| Formula | Symmetry | Case | Method | Electron affinity [eV] |
|---|---|---|---|---|
| HfLa2O5 (001) surface | Pnma | outermost layer O, subsurface La, from the bulk band edges | r2SCAN meta-GGA | 0.81 |